DFT results

r2SCAN+U+rVV10 run on WCl4 (space group P-1) finished: distance to the next valence band of its spin = 0.14 eV
r2SCAN+U+rVV10 run on MoCs2Br4Cl2 (space group C2/m) finished: distance to the next valence band of its spin = 0.10 eV
r²SCAN run on Gd3NCl6 (space group P-1) finished: distance to the next valence band of its spin = 0.00 eV
r2SCAN+rVV10 run on C4H2N2NiO5S (space group P21) finished: distance to the next valence band of its spin = 0.01 eV
r2SCAN+rVV10 run on PuAc2K3Se6 (space group C2/m) finished: distance to the next valence band of its spin = 0.11 eV, distance to the valence top of the other spin = 1.07 eV
r2SCAN+rVV10 run on NpOI (space group P4/nmm) finished: distance to the next valence band of its spin = 0.00 eV
r2SCAN+U+rVV10 run on ordered Zr0.5Ti0.5I3 (space group C2/m) finished: distance to the next valence band of its spin = 0.04 eV
r2SCAN+U run on Fe2HoBaO5 (space group Pmma) finished: distance to the next valence band of its spin = 0.00 eV
r²SCAN run on Ca2CuO2F2 (space group I4/mmm) finished: distance to the next valence band of its spin = 1.19 eV
r2SCAN+rVV10 run on eriochalcite (CuCl2·2H2O) finished: distance to the next valence band of its spin = 0.00 eV
r²SCAN run on Rb3HgF6 (space group P21/c) finished: distance to the next valence band of its spin = 0.00 eV
r2SCAN+U+rVV10 run on MoN2F5 (space group Immm) finished: distance to the next valence band of its spin = 2.41 eV
r2SCAN+U run on FeDyTeO6 (space group P-31c) finished: distance to the next valence band of its spin = 0.00 eV
r2SCAN+rVV10 run on OsAgNa2Cl8 (space group P2/m) finished: distance to the next valence band of its spin = 0.49 eV
r2SCAN+U+rVV10 run on MnCaCs2I6 (space group P-3m1) finished: distance to the next valence band of its spin = 0.10 eV
r2SCAN+rVV10 run on TcRb2Br4F2 (space group C2/m) finished: distance to the next valence band of its spin = 0.03 eV